Computed values

Ag2CdZn3In2S8 [P1] by HSE06 -> calculated smallest direct gap 2.16 eV